Compound; Theory; Remark; ASR (area-specific resistance) [fΩ m²]; Mean probability of electron backscattering at the interface [%]; Ballistic Landauer conductance per unit area [×10¹⁵ S/m²]
Σ17(223) symmetric grain boundary with a [1-10] tilt axis in FCC Ir; LAK + Landauer transport; the same calculation in r2SCAN missed its lab check; 0.563; 51.9; 0.9204
(41-51) twin boundary in WC-type WC; r2SCAN + Landauer transport; this method missed its lab check on pure metals' clean boundaries; 15.0; 80.2; 0.05356